At the MACE-MPA-0 (machine-learned potential) level, Ni4Cu2Ag2InSn3 in #44 shows an energy of formation of -0.02 eV per atom.